crystal	space group	case	functional	remark	result
amorphous mixed oxide of indium, gallium and zinc in the atomic proportions 10:1:1	-	6 Zn atoms, defect-free, quenched sample 5	r2SCAN	such values missed their lab check; a learned potential made the glass	mean size of the quadrupole coupling C_Q of ⁶⁷Zn (over all) 20.3 MHz; mean size of the quadrupole coupling C_Q of ⁶⁷Zn (over the 3 bonded to 4 O) 20.8 MHz; mean size of the quadrupole coupling C_Q of ⁶⁷Zn (over the 3 bonded to 5 O) 19.8 MHz
H interstitial near the interfaces of a ZrO2/SiO2/Si(001) gate stack	-	1.6 Å into the amorphous ZrO2 from interface 3, the second interface of SiO2 with ZrO2, bonded to 1 O at charge +1, bonded to 2 Zr at charge -1, Fermi level at the VBM of Si, against H2 molecules	HISS	one site in one model; its depth differs with its charge; not checked against measurements	formation energy (charge -1) 1.59 eV
alpha-aluminium oxide	#167	Os(Al), charge +1, spin 1, about C1 symmetry, nucleus: O with 3 Al at 1.87 to 2.04 Å and 1 Os at 1.94 Å, 1.94 Å from the atom with the most spin	r2SCAN on HSE06 geometries	not fully relaxed	net spin on the atom (in its Voronoi cell) 0.149 electrons
reaction Rh(C2H4)2(acac)* → Rh(CH3C(O)CHC(CH2)O)(C2H4)2* + H* on Rh(111) precovered with 7.6 CO per nm²	-	1.57 nm² cell, acac: acetylacetonate	rev-vdW-DF2	this method missed its lab check on clean surfaces' barriers	activation barrier from the adsorbed reactant 0.58 eV; energy of the transition state less that on the clean surface, both relative to the gas 0.81 eV
amorphous mixed oxide of indium, gallium and zinc in the atomic proportions 1:4:1	-	O atom (bonded to 3 Ga; 3.74 Å from the defect) at an O vacancy holding two H (charge +2; as one H on metal and a hydroxyl; the missing O was bonded to 2 Ga and 1 Zn; nearest metals Ga at 1.9 Å, Ga at 2.2 Å, Zn at 2.6 Å, Ga at 3.0 Å and Ga at 3.6 Å)	HSE06 on r2SCAN geometries	such values missed their lab check; a learned potential made the glass	quadrupole coupling C_Q of ¹⁷O 5.54 MHz
gas-phase protolysis Ni(Me-amd)2 + N2H4 → Ni(Me-amd)(NH2NH) + HMe-amd	-	HMe-amd: N,N'-dimethylacetamidine, Me-amd: N,N'-dimethylacetamidinate	ωB97X-D3(BJ)	-	Ni-N distance (new bond in the first product) 1.84 Å; Ni-N Mayer bond order (new bond in the first product) 1.43; Hirshfeld charge on the Ni in the first product 0.14 e; H-N distance (new bond in the second product) 1.00 Å; H-N Mayer bond order (new bond in the second product) 0.97
MgSiO3 (amorphous)	-	one N2 molecule, at one cell's lowest site, centred 2.36 Å from the nearest atom of the undisturbed glass, closest contact N to Mg 2.30 Å	r2SCAN on r2SCAN+rVV10 geometries	not checked against measurements; a learned potential made the glass	solution energy (from the free gas, negative if bound) 0.70 eV
HfS2(P-3m1):Ta_Hf 11.1%, 1.7×10²¹ cm⁻³	-	bulk layered crystal, periodic array of neutral dopants, at the undoped r2SCAN+rVV10 lattice, no spin-orbit coupling	TASK on r2SCAN+rVV10 geometries	not checked against measurements	calculated band gap of the undoped host 1.941 eV
monolayer WSe2	-	etch step O3(g) → O (on 1 Se) + O2 (near the surface, with no covalent bond to it) (O3 breaking its O-O bond), 1.51 nm² cell	transition-state theory on RPBE//r2SCAN+rVV10	not checked against measurements; a spin crossing wasn't calculated	log10 of the rate of crossing the barrier in s⁻¹ (from the gas at 1 Torr, per free site, 25 °C) -10.6; log10 of the rate of crossing the barrier in s⁻¹ (from the gas at 1 Torr, per free site, 250 °C) -4.7; log10 of the rate of crossing the barrier in s⁻¹ (from the gas at 1 Torr, per free site, 600 °C) -1.4
cleavage of the Si–H bond in Si(SiH3)F2-H (Si cluster model) by aqueous NH2O⁻	-	3 further explicit waters, etchant at 1 mol/L, associative path	ωB97M-V/C-PCM//B3LYP-D4	this method missed its lab check	Gibbs energy of the reactant complex relative to the separated reactants (25 °C) 21.8 kJ/mol; Gibbs energy of the first intermediate relative to the separated reactants (adduct, 25 °C) -65.4 kJ/mol; Gibbs energy of the second transition state relative to the separated reactants (Si-O forms and H transfer, 25 °C) -24.1 kJ/mol; Gibbs energy of the second intermediate relative to the separated reactants (adduct, 25 °C) -45.5 kJ/mol; Gibbs energy of the third transition state relative to the separated reactants (Si-H breaks and H transfer, 25 °C) -18.0 kJ/mol; Gibbs energy of the product complex relative to the separated reactants (25 °C) -154.4 kJ/mol
PH3 adsorbed on Si-terminated Mo5Si3(110)	-	-	RPBE//rev-vdW-DF2	the same calculation in rev-vdW-DF2 missed its lab check on binding energies	harmonic free energy of adsorption at 10 Pa (200 °C) 0.44 eV; harmonic free energy of adsorption at 10 Pa (300 °C) 0.69 eV; harmonic free energy of adsorption at 10 Pa (400 °C) 0.93 eV
Ti occupying Al sites at the coincidence-lattice interface of RuAl(110) against N-terminated TiN(111)	-	one solute atom per 1.64 nm², matched at 13:21 surface cells, rotated by 11.3°, TiN strained by 1.7% and -1.2%	PBEsol	the same calculation in r2SCAN missed its lab check; an idealized interface, with no sites tried inside the TiN	Rice-Wang change in the work of separation per solute atom (negative if embrittling) (solute on the RuAl fracture surface) 0.81 eV